DFT (r2SCAN) run on AsOF (Cc), at 8 GPa finished: calculated minimum vertical band gap = 4.484 eV
AM05 run on MnCoPtNi (Pmmm) (remark: doubtful) finished: average Fermi velocity = 2.484 10⁵ m/s
PET-MAD-S 1.6 (machine-learned potential) run on Sr₂CdGeN (P2₁/m) finished: V/N = 25.0 Å3/atom
PBEsol+D3 run on vacancy-ordered double perovskite Rb₂SeBr₆ (Fm3̄m), at 2 GPa (remark: doubtful) finished: hole effective mass mh* harmonically averaged over directions = 0.924 m_e